We ran DFT-PBEsol on the Vac_{Ru}^0 defect (site 2 of 3) in Ru3Ir5 (Amm2) (supercell of 32 atoms) and found that its density of states N(E) averaged over approximately EF ± 0.4 eV is 0.988 states/eV per atom.